(11-20)-oriented wurtzite CdS surface, 4.1 Å thin film | GGA-PBEsol | surface energy σ: 0.35 J/m2
(11-20)-oriented Si2CGe surface (space group R3m), 5.0 Å thin film | r2SCAN meta-GGA (remark: doubtful: the cells may differ in a second way, such as a distortion that only some of them made, so their differences needn't come from the stated change) | surface energy σ: 0.88 J/m2
(11-20)-oriented LuCsS2 surface (space group P63/mmc), 3.9 Å thin film | PBEsol+D3 (remark: doubtful: it includes the strain energy of another functional's geometry) | surface energy σ: 0.60 J/m2
(001)-oriented Sn4Pt surface (space group Ccce), 9.6 Å thin film | PET-OMAD-S (machine-learned potential) | surface energy σ: 0.77 J/m2
(11-20)-oriented In3Ag5 surface (space group P-3m1), 6.2 Å thin film | GGA-PBE | surface energy σ: 0.50 J/m2
(100)-oriented PdPtGeSi surface (space group Pmn21), 3.6 Å thin film | PET-OMat-S (machine-learned potential) | surface energy σ: 0.87 J/m2
(111)-oriented L12 Ga3Lu surface, 4.8 Å thin film | r2SCAN meta-GGA | surface energy σ: 1.05 J/m2
(10-10)-oriented PdFe surface (space group P63/mmc), 9.3 Å thin film | GGA-PBEsol | surface energy σ: 1.78 J/m2
rutile GeO2 (space group P42/mnm), (001) surface, 7.3 Å film | GGA-PBE | surface energy σ: 2.02 J/m2
(110)-oriented ordered Ge0.5Si0.5O2 surface (space group C2221), 5.1 Å thin film | PBE+D3(BJ) (remark: doubtful: it includes the strain energy of another functional's geometry) | surface energy σ: 0.61 J/m2
(11-20)-oriented CaSiGe surface (space group R3m), 9.7 Å thin film | r2SCAN+D3(BJ) (remark: doubtful: it includes the strain energy of another functional's geometry) | surface energy σ: 1.17 J/m2
(100)-oriented BiBaO2Cl surface (space group Cmcm), 5.8 Å thin film | GGA-PBE (remark: doubtful: it includes the strain energy of another functional's geometry) | surface energy σ: 0.64 J/m2
(010)-oriented La3SiI5 surface (space group P-1), 8.7 Å thin film | r2SCAN meta-GGA | surface energy σ: 0.09 J/m2
NiAl (space group R-3m), (11-20) surface, 8.2 Å film | EAM (force field) | surface energy σ: 1.72 J/m2
(11-20)-oriented wurtzite BN surface, 3.8 Å thin film | PET-OMat-S (machine-learned potential) | surface energy σ: 2.53 J/m2
(0001)-oriented corundum-type In2O3 surface, 7.3 Å thin film | revPBE (remark: doubtful: it includes the strain energy of another functional's geometry) | surface energy σ: 0.95 J/m2
(010)-oriented Mo2WTaSi8 surface (space group Cmm2), 3.9 Å thin film | PET-OMat-S (machine-learned potential) | surface energy σ: 2.14 J/m2
ZnSiN2 (space group P3m1), (11-20) surface, 6.2 Å film | DFT-LDA (remark: doubtful: it includes the strain energy of another functional's geometry) | surface energy σ: 1.40 J/m2
AgCu2 (space group P-3m1), (11-20) surface, 6.7 Å film | r2SCAN meta-GGA | surface energy σ: 1.23 J/m2
(010)-oriented PdTiSi2 surface (space group Pmc21), 14.3 Å thin film | GGA-PBEsol | surface energy σ: 1.57 J/m2
(10-10)-oriented C14 Ni3W2Si surface, 4.1 Å thin film | GGA-PBE | surface energy σ: 2.80 J/m2
(11-20)-oriented ordered Ge0.5Si0.5C surface (space group R3m), 7.9 Å thin film | GGA-PBEsol | surface energy σ: 2.04 J/m2
(11-20)-oriented ordered In0.5Ga0.5P surface (space group P3m1), 4.0 Å thin film | r2SCAN meta-GGA | surface energy σ: 0.56 J/m2
(101)-oriented ThCr2Si2-type Co2SrP2 surface (space group I4/mmm), 10.6 Å thin film | WC (remark: doubtful: it includes the strain energy of another functional's geometry) | surface energy σ: 1.46 J/m2